Simulation summary

| formula | symmetry | system | functional | remark | ¹⁷⁷Hf isotropic hyperfine parameter a_iso [MHz] | ¹⁷⁷Hf anisotropic hyperfine parameter b (A∥ = a + 2b) [MHz] |
|---|---|---|---|---|---|---|
| monoclinic HfO2 | P21/c | S on O's site next to W on Hf's site, charge 0, spin 1, on the O site with 3 Hf at a mean 2.08 Å, about C1 symmetry, nucleus: Hf with 7 O at 2.04 to 2.26 Å, 3.35 Å from the atom with the most spin | PBEsol on HSE06 geometries | hardly checked against measurements for such a metal; the isotropic part lacks core polarization | 6.12 | 0.25 |